At the HSE level, tetragonal At2 Zn1 [No. 122] shows an effective mass of electrons of 0.23 m_0.
According to r2SCAN+D3(BJ), HfO3 [Cmcm] (+1% biaxial strain in the (010) plane, other dimensions held) has an effective mass of electrons of 0.99 m_0.
According to LDA, BaSrS2O8 [P-3m1] has an effective mass of electrons of 0.62 m_0.
At the BLYP level, vacancy-ordered double perovskite Rb2SnCl6 [Fm-3m] shows an effective mass of electrons of 0.63 m_0.